Calculated properties

- Ag1 Au1 K6 O2 [#187]: DFT (PBEsol) average volume per atom 30.7 Å3/atom
- Pb3Si11 [I-4m2]: PET-OMat-S (machine-learned potential) (remark: metallic, and in good metals electrons carry most of the heat; the lattice part leaves out scattering by electrons, so may be too high) lowest optical-branch frequency at the BZ center (negative for an imaginary mode) 33.86 cm⁻¹, Tr(κL)/3 at 300 K 15.73 W m-1 K-1, κL perpendicular to c at 300 K 21.08 W m-1 K-1, average κL at 300 K (isotopically pure) 16.15 W m-1 K-1
- Au3 B1 Ca1 [#99]: AM05 formation energy per atom -0.31 eV/atom
- B2 nickel monoaluminide [#221], under +2.25% shear between [001] and [110]: MVS DOS within ~0.2 eV of EF 0.407 states/eV per atom, mean Fermi velocity ⟨vF⟩ 7.072 10⁵ m/s
- Cs2VMnF6 [Fm-3m]: HSE06 hybrid DFT lowest optical-branch frequency at the BZ center (negative for an imaginary mode) 83.77 cm⁻¹
- Cd1 O5 Si1 Sn1 [#15], at a pressure of 4 GPa: HSE06 hybrid DFT computed Eg (direct) 4.427 eV
- Al5 N6 Sc1 [#156], (0001) biaxial strain, ε = +1.5%: HSE06 hybrid DFT computed Eg (direct) 4.307 eV
- Cu2CdSiS2Te2 [C2]: r2SCAN+D3(BJ)-ATM formation energy per atom -0.42 eV/atom
- HfZr3Ta2Nb2Ge4 [C2]: DFT (PBEsol) formation energy per atom -0.72 eV/atom
- As3 Bi1 Ti2 [#42]: HISS average volume per atom 18.2 Å3/atom
- Au4 Pt1 [#87], (100) biaxial strain, ε = -1.5%: EAM (force field) average volume per atom 17.3 Å3/atom
- As1 B1 In1 P1 [#156]: PET-OMAD-S (machine-learned potential) C44 37.44 GPa, Poisson's ratio νH in the Hill approximation 0.266, Vickers hardness (empirical model) 6.511 GPa, longitudinal acoustic velocity (polycrystalline average) 5.180 km/s, polycrystalline transverse sound velocity 2.924 km/s, Debye temperature from elastic constants 362.5 K
- Al4 In2 P3 Sb3 [#156], (11-20) biaxial strain, ε = -2%: PBEsol+D3(BJ) computed band gap 0.00 eV
- CaNi2As2 [I4/mmm]: DFT-LDA (remark: doubtful: it includes the strain energy of another functional's geometry) formation energy per atom -0.73 eV/atom
- Cs2 F4 K1 Tl1 [#8]: PET-MAD-S 1.6 (machine-learned potential) average volume per atom 24.6 Å3/atom
- Pt3 S4 Te2 [#12]: rVV10 bulk modulus B0 45 GPa
- At2 K1 Li1 Se6 [#146]: AK13 (remark: doubtful) hole effective mass (harmonic mean over directions) 0.811 m_e
- As4 S8 Si1 [#216]: HLE17 computed band gap 1.36 eV
- BTe [P-3m1]: SOGGA computed band gap 1.49 eV
- hafnium digermanide (HfGe2) [#63], (010) plane strained biaxially by -4.5%, remaining dimensions unchanged: r2SCAN meta-GGA DOS within ~0.2 eV of EF 0.278 states/eV per atom, E_strain 80.10 meV atom⁻¹, average in-plane stress (σxx + σyy)/2 (tensile > 0) -17.98 GPa
- bismuth oxyselenide (Bi2O2Se) [#139], under +3.6% shear between [100] and [001]: HSE06 hybrid DFT computed band gap 1.13 eV
- AlB [R-3m]: r2SCAN+rVV10 in-plane ρλ product 7.571 10⁻¹⁶ Ω m², ρλ along the c-axis 7.978 10⁻¹⁶ Ω m²
- Ca2 O3 Sc1 [#71]: HSE12 computed band gap 0.00 eV
- anti-Ruddlesden–Popper Ca4Bi2O: GW (G₀W₀@r2SCAN) computed band gap 2.02 eV
- Be3 S3 Se1 Zn1 [#156]: M06-SX computed Eg (direct) 4.817 eV
- F6 Ga1 Sn1 Tl1 [#143]: DSH computed Eg (direct) 7.184 eV
- C2 Co1 Sc1 [#38]: HSE06 hybrid DFT average volume per atom 10.3 Å3/atom
- Ca1 Rb2 Se4 Th1 [#10]: HSE06 hybrid DFT computed band gap 2.80 eV
- CuSc2O [R3m], +1.5% biaxial strain in the (0001) plane: SevenNet-0 (machine-learned potential) E_strain 2.426 meV atom⁻¹, average in-plane stress (σxx + σyy)/2 (tensile > 0) 1.837 GPa
- Ba2HfO4 [Pbam]: r2SCAN meta-GGA average volume per atom 16.8 Å3/atom
- C15 TaV2 [Fd-3m], +1.6% biaxial strain in the (111) plane, other dimensions held: r2SCAN+D3(BJ)-ATM DOS within ~0.2 eV of EF 1.604 states/eV per atom, E_strain 10.11 meV atom⁻¹, average in-plane stress (σxx + σyy)/2 (tensile > 0) 6.607 GPa
- Y2MnRe3Al4C2 [Fmmm]: r2SCAN meta-GGA lowest optical-branch frequency at the BZ center (negative for an imaginary mode) 43.88 cm⁻¹